## amorphous Zr55Al27Ni18
r²SCAN results
remark: a learned potential made the glass; this method failed its lab check
thermal conductivity k at 300 K: 4.46 W/(m·K)
electronic part of the thermal conductivity (κel) at 300 K: 3.94 W/(m·K)
κph at 300 K: 0.53 W/(m·K)

## a-ZrSi (atomic ratio Zr:Si = 64:36)
r²SCAN results
remark: a learned potential made the glass; this method failed its lab check
thermal conductivity k at 300 K: 3.95 W/(m·K)
electronic part of the thermal conductivity (κel) at 300 K: 3.45 W/(m·K)
κph at 300 K: 0.50 W/(m·K)